According to PET-OMat-S (machine-learned potential), GaPt2Ti2Sb (space group I-42d) has a Hill-averaged shear modulus GH of 53.76 GPa, a modulus of elasticity (Hill average) of 142.6 GPa, an elastic stiffness coefficient c11 of 190.1 GPa, an elastic stiffness coefficient c12 of 112.1 GPa, an elastic stiffness coefficient c13 of 110.7 GPa and an elastic stiffness coefficient c33 of 186.2 GPa.